Computed values

According to r2SCAN+U and HSE06, La2NiGaO6 in P21/c has a static ε_r of 25.2.

According to r2SCAN meta-GGA, Sr6YGa(BO3)6 in R-3 has a static ε_r of 10.4.

According to r2SCAN+U and HSE06, Nd3FeO6 in Cmc21 has a static ε_r of 14.4.

According to r2SCAN+U and HSE06, La2ZnCoO6 in R-3 has a static ε_r of 26.5.

According to r2SCAN meta-GGA, YZnAsO in P4/nmm has a static ε_r of 25.4.

According to r2SCAN and r2SCAN+rVV10, Ba2MgBi2 in Cmc21 has a static ε_r of 16.2.

At the PBEsol+U level, La2CuRuO6 in C2/m shows a static ε_r of 23.6.

According to r2SCAN meta-GGA, orthorhombic perovskite CaHfS3 has a static ε_r of 33.6.

At the r2SCAN meta-GGA level, wurtz-stannite Cu2MgSiSe4 shows a static ε_r of 9.0.

According to r2SCAN+U and HSE06, BaMoF5 in C2/c has a static ε_r of 5.4.

According to r2SCAN and r2SCAN+rVV10, La2Hf2O5Te2 in I4/mmm has a static ε_r of 15.8.

At the r2SCAN and r2SCAN+rVV10 level, ilmenite-type TlSbO3 in R-3 shows a static ε_r of 10.6.

At the r2SCAN meta-GGA level, K2PdC2 in P-3m1 shows a static ε_r of 10.0.

At the r2SCAN meta-GGA level, Ba3Sc2O5F2 in I4/mmm shows a static ε_r of 18.7.

At the r2SCAN and HSE06 level, CuAuF6 in R-3 shows a static ε_r of 14.9.

According to r2SCAN+U and HSE06, MgFeF6 in P-1 has a static ε_r of 6.4.